DFT-r2SCAN predicts that Cr2 Mo1 N4 V1 (P3m1, trigonal) (P3m1 order with 9% unlike pairs) has a density of 7.340 g/cm³ and a mean NN distance of 2.055 angstrom.
HSE06+D3 gives cinnabar (HgS) (P3221) (+1.5% shear strain between [1-100] and [11-20]) a computed minimum direct band gap of 2.603 eV, a harmonic average of the effective mass of holes over crystal directions of 1.097 m0, a strain energy of 0.187 meV/atom and a shear stress τ of 0.152 GPa. Experimentally, unstrained HgS (cinnabar (alpha), P3121) has a band gap of 2.1 eV (direct).
DFT-HSE06 gives Be4CdSe2Te3 (R3m) (remark: doubtful) a me* of 0.23 m0.
mTASK gives Mg2 S4 Sn1 (Fd-3m, cubic) a harmonic average of the effective mass of holes over crystal directions of 0.527 m0.
DFT-PBEsol gives Ni7 Pt1 Sn8 (P-3m1, trigonal) (-1.5% uniaxial strain along [1-100]) a mean atomic volume of 17.1 Å³ per atom.
SevenNet-0 (machine-learned potential) gives UCo2Ni2In (C2221) a K0 of 144 GPa.
DFT-PBEsol predicts that Ni1 O1 Se1 (P213, cubic) has a formation energy of -0.44 eV per atom.
DFT-PBEsol predicts that Cr1 In1 Pt2 (P4/mmm, tetragonal) has a G_VRH of 77.68 GPa, an E_VRH of 204.3 GPa, a max. Γ phonon freq. (computed cell) of 228.6 cm⁻¹, a maximum spin magnetic moment on a single atom of 3.486 Bohr magnetons, a Hill-averaged Poisson ratio of 0.315 and a longitudinal wave velocity of the polycrystalline aggregate of 4.441 km s⁻¹.
DFT-HSE06 gives HgZn4Te5 (R3m) (+2% uniaxial strain along [0001]) a computed electronic band gap of 1.16 eV.
PET-MAD-S 1.6+D3(BJ) (machine-learned potential) predicts that Al1 Ga3 S1 Se3 (P3m1, trigonal) (+1.5% biaxial strain in the (0001) plane) has a mean atomic volume of 24.2 Å³ per atom.
DFT (LDA) gives NbNi2Al3 (P4/mmm) a computed electronic band gap of 0.00 eV.
DFT-PBEsol predicts that Al4 Co1 Ni1 O8 (F-43m, cubic) (remark: not the ground state) has a formation energy of -2.36 eV per atom.
DFT-PBEsol gives Ge4 Nb1 Ti2 Zr3 (Amm2, orthorhombic) (+1.6% biaxial strain in the (100) plane, other dimensions held) a density of states within about 0.2 eV of the Fermi energy of 0.841 states/eV per atom, a strain energy of 8.834 meV/atom and a half-trace of the in-plane stress tensor (compression negative) of 5.045 GPa.
PET-MAD-S 1.6 (machine-learned potential) gives Al1 Ca1 La1 Sn1 (Amm2, orthorhombic) a K0 of 49 GPa.
DFT-r2SCAN predicts that Al5 Co2 Ni1 (R-3m, rhombohedral) has a computed electronic band gap of 0.00 eV.
rMGGAC predicts that Co3 Fe1 N1 (Pm-3m, cubic) (-1.2% uniaxial strain along [110]) has a magnetization M of 1.61 μB/atom.